Fe2CoGaC (C2/m) | r2SCAN meta-GGA | N(EF): 0.50 per eV per atom